DFT results

1. ZnAl3C3 (R3m): PET-OMat-S (machine-learned potential) incompressibility 147 GPa
2. Sn2GeSe6, sheet: GGA-PBEsol formation energy -0.3 eV atom⁻¹
3. Ti4NbN5(001) (Immm, no. 71), 22.6 Å film: LDA (remark: doubtful: it includes the strain energy of another functional's geometry) γ_surf 3.2 J/m^2
4. Ga5P3As2 (R3m, no. 160): MACE-MPA-0 (machine-learned potential) incompressibility 76 GPa
5. alpha-quartz SiO2(0001) (P3_221, no. 154), 7.3 Å film: HSE06@PBE computed band gap 5.5 eV; vs observed: bulk SiO2 (quartz, P3121): band gap = 9.0 eV (approximate)
6. Nb2VB3 (I4/mmm): LDA formation energy -0.5 eV atom⁻¹
7. PtSe2, neutral Pt vacancy (V_Pt) in a sheet, 36-atom cell, Se-rich: GGA-PBE ΔE_f 2.1 eV
8. LaRu2As2(100) (I4/mmm, no. 139), 8.4 Å film: GGA-PBE workfunction 4.0 eV
9. InGaP2(100) (Pmn2_1, no. 31), 8.0 Å film: HSE06@PBE ionization energy 5.7 eV
10. NiCu2Al (P3m1, no. 156): GGA-PBE lattice parameter a 2.662 Å, lattice parameter c 8.093 Å, D_calc 7.114 g/cm³, mean nearest-neighbour (NN) spacing 2.505 Å, minimum atomic pair distance r_min 2.456 Å
11. TaNb3Mo2 (P-3m1, no. 164): GGA-PBEsol cell volume per atom 17 Å3/atom
12. CsMnSb (P4/nmm, no. 129), neutral interstitial B (B_i), 24-atom cell: GGA-PBEsol (remark: doubtful) total spin magnetic moment of the cell 0.002 Bohr magnetons, largest local magnetic moment (spin contribution) 3.737 Bohr magnetons
13. rock-salt MgS(001), 13.1 Å film: r²SCAN (remark: doubtful: it includes the strain energy of another functional's geometry) γ_surf 0.5 J/m^2
14. cubic RbCaF3, neutral Rb vacancy (V_Rb), 40-atom cell, from the pure elements: SevenNet-l3i5 (machine-learned potential) (remark: doubtful: the cell's symmetry or starting geometry may have kept it from a lower structure) ΔE_f 4.8 eV
15. MnSbS2Br(010) (C2/m, no. 12), 3.8 Å film: GGA-PBEsol magnetization M 1.0 μB/atom
16. MgCdZn4O6 (P3m1): SevenNet-l3i5 (machine-learned potential) Hill shear modulus 34.51 GPa, polycrystalline Young's modulus (Hill) 94.50 GPa, elastic modulus C11 167.1 GPa, elastic modulus C12 97.55 GPa, elastic modulus C13 91.20 GPa, elastic modulus C33 190.4 GPa